Calculated properties

KHS (R3m, #160), (11-20) face, film thickness 12.3 Å / LDA / electron affinity: 2.19 eV
BaVF6 (R-3m), (11-20) surface, 3.7 Å film / r²SCAN+rVV10 / electron affinity: 5.20 eV
AgRaSF (P4/nmm, #129), (1 0 0) face, film thickness 4.3 Å / PBEsol / electron affinity: 2.83 eV
LiFrPo (P4/nmm, #129), (1 0 0) face, film thickness 15.4 Å / HLE17 / electron affinity: 2.29 eV
VZnO3 (Pnma, #62), (0 0 1) face, film thickness 5.0 Å / r²SCAN / electron affinity: 4.40 eV
In4Se3S (Pm, #6), two-dimensional structure, layer count 2 / r²SCAN+D3(BJ) (remark: doubtful) / electron affinity: 4.38 eV
Sr3As2 (P-3m1, #164), (0001) face, film thickness 20.2 Å / TASK / electron affinity: 0.82 eV
Sr2SeBr2 (R-3m), sheet, 3 layers / rVV10 / electron affinity: 3.45 eV